Calculated properties

compound & space group & system & functional & net spin on the atom (in its Voronoi cell) [electrons] \\
\hline
diamond cubic Si & Fd$\bar{3}$m, No. 227 & substitutional B impurity paired with a substitutional In impurity (B$_\text{Si}$–In$_\text{Si}$), charge -1, spin 1/2, about C3v symmetry, nucleus: Si with 4 Si at 2.36 to 2.39 Å, 3.54 Å from the atom with the most spin, mean of 3 alike & r²SCAN on HSE06 geometries & 0.046 \\